First-principles data

With DFT-LDA, we obtain for a (100)-oriented ZnSiO₃ surface (space group C2/m, no. 12) (5.9 Å slab) an E_surf of 0.13 J/m².

When BaRuO3 (P63/mmc) is measured, a = 5.729, c = 9.5 Å (4H). Calculations on 4H-BaRuO3 (space group P63/mmc) with GGA-PBEsol yield a length of lattice vector a of 5.675 angstrom and a lattice constant c of 9.439 angstrom.